Calculated properties

| Formula | Space group | Functional | Width of the photon-energy range with hyperbolic dispersion [eV] | Mean imaginary part of the interband dielectric function from 800 to 2500 nm |
|---|---|---|---|---|
| PtRhMg₄ | C2/m | DFT-r2SCAN | 0.00 | 35 |
| InPd₂BaSi | P4/nmm | DFT-r2SCAN | 0.00 | 36 |
| ZnPt₂Sc₃ | P3̄m1 | DFT-r2SCAN | 0.00 | 30 |
| PdCa₂Ba | Cmcm | DFT-r2SCAN | 0.00 | 31 |
| La4Pt2Au3 | P-3m1 | DFT-r2SCAN | 0.00 | 40 |
| In₂PtNiBa | P4/nmm | DFT-r2SCAN | 0.00 | 33 |
| AuBaSe₂ | P4mm | r2SCAN+rVV10 | 0.89 | 3.9 |
| Cu₂Bi₂SrO₄Se₂ | I4/mmm | r2SCAN+rVV10 | 0.18 | 6.8 |